Simulation summary

We ran r²SCAN+rVV10 on an inhibitor layer of acetic acid (bound by AcOH → C2H3O2* + ½ H2) on bare TiN(100) (1.78 nm² cell) (remark: this method missed its lab check on layers' densities and losses) and found that its saturation packing density, limited by available sites or by a loss of over 1.5 eV in energy gain relative to the first molecule is 5.6 molecules per nm².
When BaPd2As2 (space group P4/mmm) (r2SCAN structure) is calculated with HSE06 + Boltzmann transport with a constant mean free path (remark: not checked against measurements), the transverse orbital magnetoresistance Δρ/ρ at Bλ = 100 T nm (averaged over three axes) is 0.47 %, the transverse orbital magnetoresistance Δρ/ρ at Bλ = 1000 T nm (averaged over three axes) is 14 %, the longitudinal Lorentz-force magnetoresistance Δρ/ρ$_{0}$ (three-axis mean, B × mean free path = 100 T nm) is 0.14 % and the longitudinal Lorentz-force magnetoresistance Δρ/ρ$_{0}$ (three-axis mean, B × mean free path = 1000 T nm) is 2.8 %.
When the reaction AlH3Cl* + Cu* → AlH2Cl* + CuH* on Cu(111) is calculated with rev-vdW-DF2 (remark: this method missed its lab check; the saddle is only one stage's, and another may be higher; DFT didn't follow the whole path), the activation energy E$_{a}$ (reference: reactants adsorbed separately) is 0.24 eV.
We ran HSE06 on r²SCAN geometries on an O atom (bonded to 2 In and 1 Ga at 1.83 to 2.11 Å) in reduced-density amorphous InGaZnO$_{4}$ (ρ = 5.24 g cm⁻³) (defect-free, quenched sample 8) (remark: such values missed their lab check; a learned potential made the glass) and found that its ¹⁷O NMR quadrupolar coupling parameter C_Q is 5.01 MHz.
When polar orthorhombic (Pca21) ZrO$_{2}$ with 6.25% Ge on the cation sites, the dopants filling adjacent cation planes in turn, normal to the b axis (stress-free, Zr30Ge2O64 cell) is calculated with HSE06 on r²SCAN+rVV10 geometries (remark: not checked against measurements), the calculated band gap (counting any defect levels) is 5.55 eV.
When the reaction MoOF4 → MoOF3* + F* at a full inhibitor layer of acetic acid (bound by AcOH + OH* → C2H3O2* + H2O; 3.4 per nm²), less one molecule per cell, on amorphous SiO$_{2}$ film surface with an areal OH density of 4.1/nm² (1.45 nm² cell) is calculated with optB88-vdW//r²SCAN+rVV10 (remark: not checked against measurements; one patch of a glass that a learned potential made; the slab has a lower form), the transition-state level, with the zero of energy at the separated reactants is 0.43 eV, the reaction barrier from the adsorbed state is 1.44 eV, the transition-state destabilization by the inhibitor (positive if raised), inhibited minus uninhibited surface at their respective best sites is 0.66 eV and the ΔE, separated reactants → adsorbed products is 0.08 eV.
When gaseous BH2(tBu) (name: (tert-butyl)borane) is calculated with ωB97M-V//ωB97X-D3(BJ) (remark: not checked against measurements), the IP_ad (cation rearranges during geometry optimization) is 9.11 eV.
We ran HSE06 on Sn on Ga's site next to a vacancy of Ga in wurtzite GaN (space group P63mc) (charge -1, spin 1/2, about C1 symmetry, nucleus: N with 4 Ga at 1.94 to 1.96 Å, 2.97 Å from the atom with the most spin, the lower in isotropic coupling's size of 2 such) and found that its ¹⁴N isotropic hyperfine coupling constant is 5.09 MHz, its b(¹⁴N) in A∥ = a + 2b is 1.95 MHz, its e²Qq/h (¹⁴N) is 0.06 MHz, its integrated spin magnetization in the atom's Voronoi volume is 0.034 electrons, its s-projected spin magnetization within the atom's PAW sphere is 0.002 electrons and its integrated p spin density inside the atomic PAW sphere is 0.025 electrons.
We ran HSE06 on r²SCAN+rVV10 geometries on wurtzite-structure Ga$_{0.75}$Sc$_{0.25}$N with 25% of its cation sites occupied by Al (stress-free, one quasi-random Ga24Sc12Al12N48 cell, uniform polarization reversal through the layered hexagonal structure) (remark: not checked against measurements) and found that its polarization reversal barrier is 228.3 meV per formula unit.
When the O atom (of those within 4 Å) whose 1s level changes most at an O vacancy holding one H (charge -1; with two electrons trapped on metals) in Ga$_{2}$O$_{3}$ (amorphous) is calculated with LAK ΔSCF on r²SCAN geometries (remark: not checked against measurements; a learned potential made the glass; without the cell's charged background, about 0.2 eV higher per unit of positive charge; some sites include a lasting rearrangement of the glass; most sites are probably less stable than at charge +1), the average O 1s chemical shift from the mean oxygen binding energy in the defect-free film (12 sites) is -0.40 eV, the minimum ΔE$_{B}$(O 1s) over 12 sites, referenced to the mean for O in the defect-free film is -1.11 eV and the O 1s binding energy minus its mean over O atoms in the defect-free film, highest of 12 sites is 0.54 eV.
When a Cl atom (in Cl4W; bonded to W, and to 2 Mo of the surface) of the adsorbed product of the step WCl5 → WCl4* + Cl* on pristine Mo(110) (coverage 0.89 per nm²) is calculated with PBEsol ΔSCF on r²SCAN+rVV10 geometries (remark: its lab check passed, but had no case like this; the product may have lower forms), the Cl 2p3/2 binding energy (referenced to the Fermi level, calibrated to one measured line) is 199.28 eV.
We ran r²SCAN+rVV10//rev-vdW-DF2 on C$_{2}$H$_{6}$* dissociation to C$_{2}$H$_{5}$* + H* on the RhAl(110) surface exposing both Al and Rh (remark: not checked against measurements) and found that its ΔE of reaction with adsorbates at infinite separation is 0.29 eV.
We ran harmonic transition-state theory on rev-vdW-DF2 on the surface reaction Ta(CH$_{3}$O)$_{2}$(ads) + H(ads) → Ta(CH$_{3}$O)(ads) + CH$_{3}$OH(ads) on N-terminated ε-TaN(10-11) (remark: this method missed its lab check on barriers; the saddle is only one stage's, and another may be higher; DFT didn't follow the whole path) and found that its log10 k$_{fwd}$ (s⁻¹ per site, unit coverages) at 200 °C is -16.9, its log10 k$_{fwd}$ (s⁻¹ per site, unit coverages) at 300 °C is -11.4, its log10 k$_{fwd}$ (s⁻¹ per site, unit coverages) at 400 °C is -7.6 and its log10 of the reverse reaction rate per site in s⁻¹ at unit coverages and 300 °C is 4.0.
When an O vacancy with 2 neighboring O replaced by 2 N, near the a-Al$_{2}$O$_{3}$/a-InGaZn$_{4}$O$_{7}$ interface (0.2 Å into the amorphous Al2O3 from interface 1) is calculated with HISS (remark: one site in one model; shallow levels aren't counted; includes a wider rearrangement of the stack), the q(E$_{F}$ = E$_{VBM}$), a-InGaZn$_{4}$O$_{7}$ is 4 e and the q at E$_{F}$ = E$_{CBM}$ of amorphous InGaZn$_{4}$O$_{7}$ is 0.00 e.
When $\mathrm{C_{i}}$ in monoclinic hafnium(IV) oxide (net spin 0 μB at charge 0 and 1 μB at charge -1, in a metastable form at charge -1) is calculated with HSE06 (remark: one charge is never the lowest (negative U); from an extrapolated curve; such barriers missed their lab check, and real ones can be far lower), the classical thermal barrier for electron capture from the 1D configuration-coordinate model, starting charge state 0 is 0.04 eV and the Marcus-theory energy barrier to electron capture, initial charge 0 is 0.04 eV.
When the reaction [CH3S]* + Ru(EtCp)2 → EtCp* + [CH3S]Ru(EtCp) (Ru(EtCp)2 = bis(ethylcyclopentadienyl)ruthenium) at a full inhibitor layer of methanethiol (bound by MeSH → CH3S* + ½ H2; 6.3 per nm²) on bare Ru(0001) (1.57 nm² cell, gas at 10 Pa) is calculated with transition-state theory on r²SCAN+rVV10 (remark: not checked against measurements; from a constrained structure, not a true saddle; with estimated vibrations), the log10 of the net turnover frequency in s⁻¹ at 150 °C, neglecting competing reactions is -46.4, the log10 of the net turnover frequency in s⁻¹ at 250 °C, neglecting competing reactions is -37.8 and the log10 of the net turnover frequency in s⁻¹ at 350 °C, neglecting competing reactions is -32.0.
We ran r²SCAN+rVV10 on the reaction HfCl4 → HfCl3* + Cl* at a full inhibitor layer of acetic acid (bound by AcOH + OH* → C2H3O2* + H2O; 3.8 per nm²), less one molecule per cell, on Ru(0001) surface covered by disordered RuO$_{2}$ with 3.8 OH/nm² (Ru native-oxide model) (1.57 nm² cell) (remark: one patch of a glass that a learned potential made; the reference layer relaxed to a lower form) and found that its q$_{B}$(reacting Ru, TS) from Bader charge analysis is 1.20 e, its q$_{B}$(reacting Hf, TS) from Bader charge analysis is 2.54 e and its q$_{B}$(reacting Cl, TS) from Bader charge analysis is -0.50 e.
When atomic H adsorbed on Rh(111) precovered with 4.0 CHC per nm² (1.01 nm² cell) is calculated with optB88-vdW//rev-vdW-DF2 (remark: the same calculation in rev-vdW-DF2 missed its lab check on clean surfaces; the surface itself rearranges), the formation energy referenced to gas-phase H$_{2}$ is -0.50 eV and the adsorption energy difference from the bare surface (positive if weaker) is -0.04 eV.
We ran r²SCAN on wurtzite Al0.67Sc0.33N with C on 2.08% of the anion sites and O on 2.08% of the anion sites (stress-free, one quasi-random Al32Sc16CN46O cell, single domain) (remark: the same calculation in r2SCAN+rVV10 missed its lab check) and found that its d$_{33}$ is 20.1 pm/V, its d$_{31}$ is -7.2 pm/V, its d$_{15}$ is -2.2 pm/V and its d33,f (clamped film, along c) is 11.37 pm/V.
We ran r²SCAN with HSE06 band edges on $\mathrm{Co_{Zn}}$ in wurtzite zinc monoxide (space group P6$_{3}$mc) (with the pure elements as reservoirs) (remark: not checked against measurements) and found that its formation energy with the Fermi level at midgap is 0.88 eV and its preferred defect charge q with the electron chemical potential at mid-gap is 1 e.
When LuCoGa5 (space group P4/mmm) (r2SCAN structure) is calculated with r²SCAN + Boltzmann transport with a constant relaxation time (remark: this method missed its lab check on Hall coefficients for a constant mean free path; the mean Hall coefficient's sign depends on the scattering that is assumed), the ordinary Hall coefficient for B ∥ a and ω$_{cτ}$ ≪ 1 at 295 K (R$_{H}$ < 0 for electrons) is 0.894 ×10⁻¹⁰ m³/C, the ordinary Hall resistivity per unit field ρ$_{H}$/B at 295 K for weak B along c (negative for electron-like conduction) is -2.74 ×10⁻¹⁰ m³/C and the orientationally averaged weak-field ordinary Hall coefficient at 295 K is -0.316 ×10⁻¹⁰ m³/C.
We ran RPBE on 3-atom Au nucleus on a Co(0001) substrate (unreacted with the surface) (remark: the same calculation in r2SCAN+rVV10 missed its lab check) and found that its energy of the heaped or upright form less the flat-lying form is 0.67 eV.
We ran transition-state theory with Eckart tunneling on r²SCAN-D4//ωB97X-D3(BJ) on the homogeneous gas-phase protolytic reaction between SiCl(CH$_{3}$)$_{3}$ and N$_{2}$H$_{4}$ producing Si(CH$_{3}$)$_{3}$(NHNH$_{2}$) and HCl (remark: the same calculation in ωB97M-V missed its lab check on rates) and found that its common logarithm of the high-pressure limiting rate coefficient in cm³ molecule⁻¹ s⁻¹ at 100 °C is -24.3, its common logarithm of the high-pressure limiting rate coefficient in cm³ molecule⁻¹ s⁻¹ at 200 °C is -22.3, its common logarithm of the high-pressure limiting rate coefficient in cm³ molecule⁻¹ s⁻¹ at 300 °C is -20.9 and its common logarithm of the high-pressure limiting rate coefficient in cm³ molecule⁻¹ s⁻¹ at 400 °C is -20.0.
When Si-Ge bond oxidation in an aqueous medium with H$_{2}$O$_{2}$ as the oxidizing agent (SiGe represented by a SiH$_{2}$(OH)-Ge(SiH$_{3}$)$_{3}$ cluster) (3 further explicit waters, etchant at 1 mol/L, multistep oxidation) is calculated with PBE0-D3(BJ)/SMD//B3LYP-D4 (remark: this method missed its lab check; the change with temperature is unreliable; ωB97M-V's barriers for Ge and SiGe are far above those from measured etch rates), the lg(k/s⁻¹) per bond from Eyring theory at 80 °C and c(etchant) = 1 mol/L is -0.2.
When GaN in the sodium chloride structure with Ca occupying 12.5% of the cation positions and 4.17% of the N positions left vacant to balance the charge (stress-free, one quasi-random Ga42Ca6N46 cell) is calculated with LDA (remark: the same calculation in r2SCAN+rVV10 missed its lab check), the energy referenced to the wurtzite polymorph is 522.1 meV per formula unit.
When the reaction Ir(Cp)* → Ir(cyclo[CCHCHCHCH])* + H* on Ir(211) is calculated with harmonic transition-state theory on RPBE//rev-vdW-DF2, the log10 of the forward rate constant in s⁻¹ at 200 °C is 6.1, the log10 of the forward rate constant in s⁻¹ at 300 °C is 7.3, the log10 of the forward rate constant in s⁻¹ at 400 °C is 8.2 and the log10 of the reverse reaction rate per site in s⁻¹ at unit coverages and 300 °C is 6.7.
When an O vacancy with 2 neighboring O replaced by 2 N, near the a-Al$_{2}$O$_{3}$/a-InGaZnO$_{4}$ interface (2.0 Å into the amorphous Al2O3 from interface 1) is calculated with r²SCAN (remark: one site in one model; a lower structure may be missing; includes a wider rearrangement of the stack; not checked against measurements), the reaction energy for passivation with N$_{2}$ and O$_{2}$ molecules as sources and sinks of atoms (negative if exothermic), E$_{F}$ at mid-gap of amorphous InGaZnO$_{4}$ is 8.16 eV.
When the gas-phase dissociative electron attachment e⁻ + VO(OiPr)2 → V(OiPr)2 + O⁻ is calculated with PBE0-D3(BJ)//ωB97X-D3(BJ) (remark: not checked against measurements), the 0 K thermochemical threshold energy is 4.37 eV.
We ran RPBE on r²SCAN geometries on vacancy-assisted Co migration in vanadium aluminium carbide (V$_{2}$AlC) (space group P6$_{3}$/mmc) (on Al's site, paired with a vacancy of Al) (remark: the same calculation in r2SCAN missed its lab check; diffusion in real samples may be far faster) and found that its diffusion activation energy at the equilibrium vacancy concentration, bulk Al reference is 3.56 eV.
When the etch step CH3F(g) → CH3 (on 1 O) + F (on 1 Ti) (CH3F breaking its C-F bond) on clean TiO$_{2}$-terminated (001) surface of tetragonal SrTiO$_{3}$ (1.21 nm² cell) is calculated with transition-state theory on r²SCAN+rVV10 (remark: not checked against measurements), the base-10 logarithm of the forward rate per unoccupied site in s⁻¹, from the gas at 1 Torr, 250 °C is -8.3, the base-10 logarithm of the forward rate per unoccupied site in s⁻¹, from the gas at 1 Torr, 600 °C is -4.0, the common logarithm of the elementary-step rate constant in s⁻¹ at 25 °C, referenced to the adsorbed state is -16.1, the common logarithm of the elementary-step rate constant in s⁻¹ at 250 °C, referenced to the adsorbed state is -4.0 and the common logarithm of the elementary-step rate constant in s⁻¹ at 600 °C, referenced to the adsorbed state is 2.5.
We ran HSE06 on the $\mathrm{Fe_{i}}$–$\mathrm{Zn_{Si}}$ center in diamond cubic elemental silicon (space group Fd-3m) (charge 0, spin 2, about Cs symmetry, nucleus: Si with 4 Si at 2.34 to 2.41 Å and 1 Fe at 2.48 Å, 2.48 Å from the atom with the most spin, mean of 2 alike) and found that its integrated spin magnetization in the atom's Voronoi volume is 0.035 electrons, its s-projected spin magnetization within the atom's PAW sphere is -0.001 electrons, its integrated p spin density inside the atomic PAW sphere is 0.009 electrons and its d-orbital spin population in the atom's PAW sphere is 0.005 electrons.
We ran r²SCAN on O trapped at a vacancy of Si in RuSi (space group Pm-3m) (O next to 1 Si) and found that its O vibrational energy ħω (lowest of three modes, frozen host lattice) is 38 meV, its intermediate ħω of the three localized O modes in a rigid host lattice is 48 meV and its vibrational quantum hν of O in a rigid host (stiffest of three modes) is 81 meV.